GGA-PBEsol gives Sc₃Ag₃Te₂Se₄ in No. 12 a Hill-averaged shear modulus G_H of 24.42 GPa, a polycrystalline Young's modulus (Hill) of 65.54 GPa, an enthalpy of mixing ΔH_mix from the P3̄m1 end members ScAgTe₂ and ScAgSe₂ of 8.037 meV per atom, a Poisson's ratio (Voigt–Reuss–Hill average) of 0.342, a speed of sound (longitudinal, polycrystalline) of 3.987 km s⁻¹ and a S-wave velocity of the polycrystalline material of 1.954 km s⁻¹.